crystal; symmetry; theory; calculated Eg [eV]
Ba2Au3Sn4As; P-4m2; HISS; 0.00